Task: estimate the PET-OMAD-S (machine-learned potential) result for ZnIrBr6 (P3) (remark: doubtful: the cells may differ in a second way, such as a distortion that only some of them made, so their differences needn't come from the stated change).
Answer: ΔE vs. R-3 order -8.842 meV per atom

Task: estimate the B1WC result for F6InTl (P3, No. 143) (remark: doubtful: it includes the strain energy of another functional's geometry).
Answer: ΔE vs. R-3 order -1.059 meV per atom